Simulation summary

formula, system, functional, lowest harmonic wavenumber [cm-1]
gaseous Li2(hmds)2(C4H10O)2 (C4H10O has SMILES CCOCC), "from the crystal with space group P-4n2, 2 formula units per primitive cell", rev-vdW-DF2, 19